{"compound": "Ca2O(SO4)", "space_group": "C2/m", "method": "r2SCAN shifted to the HSE06 gap", "static refractive index n(0)": 1.67, "ε_∞": 2.79, "optical constant n at 589 nm": 1.69, "birefringence in the long-wavelength limit": 0.014, "double refraction for 589 nm light": 0.016, "Abbe value": 57}